Calculated properties

Task: estimate the PBEsol result for substitutional germanium on the gallium site in trigonal GaP (P3m1) (1/18 substitution).
Answer: lattice parameter a 3.849 angstrom, c lattice constant 6.270 angstrom, avg. dopant–NN distance (4 neighbors) 2.377 angstrom and ΔV/V (per-atom volumes) 0.173 %

Q: What does r²SCAN give for tetragonal ordered Sr0.5Ca0.5 (P4/mmm)?
A: The lattice parameter a is 4.115 angstrom and the c lattice constant is 5.873 angstrom.

Task: estimate the PBE result for substitutional gallium on the zinc site in rhombohedral ordered Cd0.5Zn0.5S0.5Se0.5 (R3m) (1/7 substitution).
Answer: lattice parameter a 4.123 angstrom, c lattice constant 20.40 angstrom, avg. dopant–NN distance (4 neighbors) 2.554 angstrom and ΔV/V (per-atom volumes) 1.576 %

Q: What does PBE give for substitutional bismuth on the selenium site (site 2 of 4) in triclinic AgFeGa4Se8 (P1) (1/16 substitution)?
A: The lattice parameter a is 5.513 angstrom, the cell length b is 7.171 angstrom, the c lattice constant is 10.66 angstrom, the avg. dopant–NN distance (3 neighbors) is 2.793 angstrom and the ΔV/V (per-atom volumes) is 2.251 %.